{"formula": "Mg5Rh4In", "sg": "P4/mmm", "xc": "HSE06", "calculated energy band gap [eV]": 0.0}
{"formula": "V8Co", "sg": "I4/mmm", "case": "(110) surface, 12.3 Å film", "xc": "HSE06", "calculated energy band gap [eV]": 0.0}
{"formula": "MoCr2", "sg": "P63/mmc", "case": "(10-10) surface, 4.1 Å film", "xc": "HSE06", "calculated energy band gap [eV]": 0.0}
{"formula": "Ta₄FeRh", "sg": "P4/mcc", "case": "(101) slab, t_film = 5.9 Å", "xc": "GGA-PBEsol", "calculated energy band gap [eV]": 0.0}